Formula, Symmetry, Functional, Volume [Å³/atom]
TaSbSe5, Cmcm, GGA-PBE, 47.7